Calculated properties

[r2SCAN+rVV10] initially bare NiAl(110), after adsorbing 26.0 H per nm², 0.92 nm² cell (remark: a rebuilt layer, which a real surface needn't reach; from a provisional projection): mean ICOHP in the starting surface of the nickel–aluminum back bonds that remain intact, surface Ni subsequently bonded to 1 added H = -1.26 eV, mean ICOHP of the intact Ni–Al back bonds after modification, for surface Ni bonded to 1 added H = -1.28 eV